First-principles data

| crystal | symmetry | system | functional | remark | result |
|---|---|---|---|---|---|
| InGaZnO4 (amorphous, low density, 4.75 g/cm³) | - | O atom (bonded to 1 In, 1 Ga and 1 Zn; 3.28 Å from the defect) at an O vacancy (charge +2; the missing O was bonded to 2 Ga and 2 Zn; nearest metals Ga at 1.7 Å, Zn at 2.1 Å, Ga at 2.5 Å, Zn at 2.7 Å and Ga at 3.1 Å) | DFT (r2SCAN) | not checked against measurements; a learned potential made the glass; includes a lasting rearrangement of the glass; without the cell's charged background, about 0.2 eV higher per unit of positive charge; with the core hole its sign may differ | initial-state contribution to the O 1s binding energy shift from the average over O atoms in the defect-free film 0.26 eV; O 1s BE shift (initial state only, same atom, defective minus pristine) 0.14 eV |
| HfF4(-111) | - | reaction Hf(OCH3)3* + F* → Hf vacancy + HfF(OCH3)3(g) at a top Hf atom (originally bonded to 6 F), 1.78 nm² cell | ωB97M-V//r2SCAN+rVV10 | not checked against measurements | energy required for desorption of the etch product 3.65 eV |
| Si2CN4 | Aea2 | point defect Ni_{Si} | DFT (r2SCAN) | this charge state isn't settled | shortest Ni–N bond length, q = +2 1.80 Å; distance of the Ni atom from the lattice site, charge +2 0.10 Å; shortest Ni–N bond length, q = +1 1.80 Å; distance of the Ni atom from the lattice site, charge +1 0.10 Å; shortest Ni–N bond length, q = 0 1.82 Å; distance of the Ni atom from the lattice site, charge 0 0.10 Å |
| the product complex of the gas-phase ligand exchange WO(CH3)2F2 + Al(CH3)3 → WO(CH3)3F + Al(CH3)2F | - | singlet | ωB97X-V | - | bond length d_F–Al of the additional bond between the two reacting species 1.82 Å; F-Al Mayer bond order (extra bond between the reactants) 0.58; Hirshfeld charge of the first reactant fragment -0.03 e |
| monoclinic ZrO2 | - | point defect Zn_{Zr}, μ_tot(q = -1) = 1 μB, μ_tot(q = -2) = 0 μB | HISS | one charge is never the lowest (negative U); the host also self-traps holes; such barriers missed their lab check, and real ones can be far lower | Eb (Marcus), hole capture, q = -2 0.00 eV |
| dissociative electron attachment to gas-phase NbCl5(PH3) producing NbCl5⁻ and PH3 | - | - | CCSD(T)//ωB97X-D3(BJ) | not checked against measurements | thermochemical reaction threshold ΔE(0 K) -2.64 eV |
| amorphous In-Zn-O with In:Zn = 1:3 | - | O atom (bonded to 2 In and 2 Zn; to 3 In and 1 Zn without the defect; 3.77 Å from the defect) at interstitial H (charge -1; as a hydroxyl; nearest metals Zn at 2.3 Å, Zn at 2.4 Å, Zn at 2.4 Å, In at 2.7 Å and Zn at 2.8 Å) | HSE06 on r2SCAN geometries | such values missed their lab check; a learned potential made the glass; it may ionize in a larger cell; metals trap two of the electrons, and in HSE06 such forms are almost never as stable as charge +1; includes a lasting rearrangement of the glass | ¹⁷O quadrupole coupling C_Q (eQV_zz/h) -3.58 MHz |
| free-standing HfO2 slab (parent phase: tetragonal P42/nmc, orientation: (110), cation layers: 6) | - | hkl in the 3.6 × 3.6 × 5.2 Å cell setting, 1 NH3/26 Å² adsorbed on each face | PBEsol on r2SCAN+rVV10 geometries | not checked against measurements; it may have no barrier to the lower form; only metastable | E_surf (mean of both faces, relative to the crystal and free NH3 at 0 K) 1.14 J/m2; relative energy ΔE taking the bulk m-phase (P21/c) and isolated NH3 at 0 K as zero 443.9 meV per cation |
| amorphous 3:2:1 indium-gallium-zinc oxide | - | Ga atom (bonded to 4 O; 3.22 Å from the defect) at an O vacancy (charge 0; the missing O was bonded to 1 In, 2 Ga and 1 Zn; nearest metals In at 1.6 Å, Ga at 1.6 Å, Ga at 2.7 Å, Zn at 3.1 Å and Ga at 3.2 Å) | DFT (r2SCAN) | such values missed their lab check; a learned potential made the glass; the structure isn't a minimum in HSE06 | ⁷¹Ga quadrupolar coupling constant C_Q 8.0 MHz; EFG asymmetry parameter η 0.18 |
| parallel bilayer of CaI2 in AbC CaB stacking | - | bottom-up stacking notation, uppercase anions | optB86b-vdW | not checked against measurements; sensitive to the choice of valence shells | total energy referenced to the AbC AbC stacking order 79.66 meV per unit cell; vertical distance between the nearest atomic planes of adjacent layers 4.143 Å |
| amorphous In-Ga oxide (In:Ga = 2:1) | - | O atom (bonded to 1 In and 3 Ga; to 1 In and 2 Ga without the defect; 3.05 Å from the defect) at interstitial H (charge -1; as a hydroxyl; nearest metals In at 2.4 Å, Ga at 2.4 Å, In at 2.6 Å, In at 2.6 Å and In at 3.1 Å) | HSE06 on r2SCAN geometries | such values missed their lab check; a learned potential made the glass; metals trap two of the electrons, and in HSE06 such forms are almost never as stable as charge +1; includes a lasting rearrangement of the glass | ¹⁷O quadrupole coupling C_Q (eQV_zz/h) 4.17 MHz |
| GeF3-NH2 + HCl reaction in water (Ge–N cleavage, cluster model of an oxidized Ge nitride surface) | - | 3 additional explicit water molecules, 1 M preassociated etchant, associative pathway | ωB97M-V/C-PCM//B3LYP-D4 | this method missed its lab check; the change with temperature is unreliable | lg(k/s⁻¹) per bond from Eyring theory at 80 °C and c(preassociated etchant) = 1 mol/L -0.5 |
| amorphous 2:2:1 indium-gallium-zinc oxide | - | O atom (neighbours Ga at 1.85 Å (which has 4 O), Ga at 1.96 Å (5 O), In at 2.09 Å (6 O)), undefected host, quenched structure no. 6, broadening width 1 eV, energies corrected to reproduce the experimental peak in ZnO | LAK with a full core hole on r2SCAN geometries | not checked against measurements; a learned potential made the glass | O K-edge XANES peak height (absolute cross section, peak 1 of 4) 1.10 Mb; O K-edge absorption cross section at the 2nd of 4 peaks 0.82 Mb; peak absorption cross section σ_peak at the oxygen K edge (3rd peak out of 4) 0.65 Mb; O K-edge absorption cross section at the 4th of 4 peaks 0.39 Mb |
| amorphous Ga-Zn oxide (Ga:Zn = 5:1) | - | O atom (bonded to 3 Ga; 2.43 Å from the defect) at an O vacancy holding one H (charge +1; as H on metal; the missing O was bonded to 3 Ga; nearest metals Ga at 1.7 Å, Ga at 2.3 Å, Ga at 2.5 Å, Ga at 2.9 Å and Ga at 3.3 Å) | LAK on r2SCAN geometries | such values missed their lab check; a learned potential made the glass; the sign means little, as η is near 1 | ¹⁷O quadrupole coupling C_Q (eQV_zz/h) -4.53 MHz |
| indium vacancy (V_In) close to the interface of arsenic-terminated In0.5Ga0.5As(001) with Al2O3 | - | 5.4 Å into In0.5Ga0.5As from interface 2, lower As-terminated (001) In0.5Ga0.5As against Al2O3, site bonded to 4 As | DFT (r2SCAN) | one site in one model; the defect moves or rebonds away from this site; the same calculation in HSE06 missed its lab check | effective correlation energy U_eff at charge state +2 -0.03 eV; effective correlation energy U_eff at charge state +1 0.41 eV; effective correlation energy U_eff at charge state 0 -0.23 eV |
| 3C-SiC | - | O_{C}–B_{C} center, 3C polytype, charge state +1, point group Cs | DFT (r2SCAN) | - | interatomic distance d_B–Si from the defect B, averaged over 3 adjacent Si atoms 1.891 Å; interatomic distance d_O–Si from the defect O, averaged over 3 adjacent Si atoms 1.924 Å; total magnetic moment (spin contribution) 0 Bohr magnetons |